Simulation summary

Within PBEsol on HSE06 geometries, interstitial H (charge +1; 7.3 Å into the 4H-SiC from the interface; nearest its centre are H at 0.0 Å, C at 1.1 Å and Si at 1.9 Å) in a stack of nitrided SiO2 film on a 4H-SiC(11-20) substrate (remark: atoms' shifts narrowly missed their lab check; one small model of the interface) is found to have an initial-state ΔBE(C 1s) due to the defect (single atom, lower ΔBE of 2 site types 3.3 Å from defect center) of 0.36 eV and an initial-state contribution to the defect-induced C 1s binding-energy shift ΔEB of an individual atom 3.3 Å from the defect center (algebraically higher of 2 distinct shifts at that distance) of 0.47 eV.

Within ωB97X-D3(BJ), gaseous BMe2(Me-amd)⁺ (doublet, cation of: (N,N'-dimethylacetamidinato)dimethylborane) is found to have a center-to-ligand B-C separation of 1.582 Å, a minimum B–N distance between central atom and ligand of 1.661 Å, a longest center-to-ligand B–N distance of 1.667 Å, an angle subtended at B by two C atoms of 122 degrees, a θ_C-B-N of 113 degrees and an angle subtended at B by two N atoms of 75 degrees.

Within HSE06-D3(BJ)//r2SCAN+rVV10, the reaction Al(NH3)* + NH3(g) → Al(NH3)2* at a top Al atom (originally bonded to 6 F) on sixfold-coordinated site on the α-AlF3 (01-12) surface (1.92 nm² cell) (remark: not checked against measurements; a state may be metastable) is found to have a ΔE_uptake of the ligand of -0.12 eV.

Within DD-r2SCAN, Bi_{Y} in cubic Y2O3 (on the Y site with 6 O neighbours at a mean 2.28 Å, net spin 0 μB at charge +2 and 1 μB at charge +1) (remark: one charge is never the lowest (negative U)) is found to have a ΔQ (+2/+1) of 1.71 amu^½ Å and a largest atom displacement on changing charge state, +2/+1 of 0.15 Å.

An O atom (bonded to 2 In and 1 Ga at 1.82 to 2.09 Å) in amorphous indium gallium oxide with an atomic In:Ga ratio of 1:1 (defect-free, quenched sample 8) was studied in LAK on r2SCAN geometries (remark: such values missed their lab check; a learned potential made the glass), where its ¹⁷O quadrupolar coupling constant C_Q equals 4.57 MHz.

Within rev-vdW-DF2, the cleavage of SiH2Cl2* into SiHCl2* and H* on the (111) face of Ni/Si-terminated NiSi predosed with 1.3 iPr-amd per square nanometre (1.54 nm² cell, iPr-amd: N,N'-diisopropylacetamidinate) (remark: not checked against measurements) is found to have an energy of reaction with all species adsorbed separately of -1.05 eV.

the gas-phase dissociative ionization e⁻ + Y(iPr-fmd)3 → Y(iPr-fmd)2⁺ + iPr-fmd + 2 e⁻ (iPr-fmd: N,N'-diisopropylformamidinato) was studied in ωB97M-V//ωB97X-D3(BJ) (remark: not checked against measurements), where its reaction threshold energy from thermochemistry at 0 K equals 9.34 eV.

A Co atom (bonded to 7 C, and to Ga of the surface) of intact adsorbed CoCp(CO)2 on bare GaAs (110) substrate (coverage 0.74 per nm²) was studied in PBEsol ΔSCF on r2SCAN+rVV10 geometries (remark: not checked against measurements; less sure, as electrons probably drifted into a level that the hole pulls down; less sure for a transition metal in a compound), where its Co 2p3/2 CLS vs. Co bonded to 7 C in the free CoCp(CO)2 molecule equals -0.60 eV.

An ordered monolayer of the thiol C12H10S (R-SH → RS* + ½ H2, R = biphenyl-4-yl) on bare Rh(111) (4.02 molecules per nm², 2 per cell) was studied in r2SCAN+rVV10 on rev-vdW-DF2 geometries (remark: this kind of calculation missed its lab check; such changes were mostly too negative), where its work function shift ΔΦ on coating equals -1.76 eV.

Within r²SCAN, KTaO3 in Pm-3m (cubic perovskite structure, in shear on (001) along [110], other stresses relaxed) (remark: past the first instability in r2SCAN) is found to have an elastic strain energy per atom at a shear strain of 7% of 20.9 meV atom⁻¹, an elastic strain energy per atom at a shear strain of 10.5% of 47.4 meV atom⁻¹, an elastic strain energy per atom at a shear strain of 14% of 84.7 meV atom⁻¹, an elastic strain energy per atom at a shear strain of 17.5% of 133.2 meV atom⁻¹, an elastic strain energy per atom at a shear strain of 21% of 193.4 meV atom⁻¹ and an elastic strain energy per atom at a shear strain of 24.5% of 265.4 meV atom⁻¹.

Within r2SCAN+rVV10, the reaction Si-N + HCl → Si-Cl + H-N of one molecule with one Si-N bond in Si2N2O glass (at one 1.76 Å bond picked as typical, with the attacked Si bonded to 1 O and 3 N, and the leaving N to 3 Si at angles of 134° and 139° to the bond, in the product) (remark: a learned potential made the glass) is found to have a distance between the attacked Si and the leaving N of 3.13 Å, a Si–Cl distance (attacked atom to the molecule's Cl) of 2.08 Å, a separation of the migrating hydrogen from the molecule-derived chlorine of 2.75 Å and a distance between the leaving-group nitrogen and the transferring hydrogen of 1.01 Å.

Li on Ti's site in amorphous TiB2 (mean over sites) was studied in r²SCAN (remark: not checked against measurements; a learned potential made the glass), where its substitutional formation energy referenced to bulk Li and bulk Ti equals 1.89 eV.